Computed values

Crystal, Space group, Case, Functional, Calculated bandgap energy [eV]
NaAlS2, I-42d, on the lattice of AgAlS2, LDA, 3.59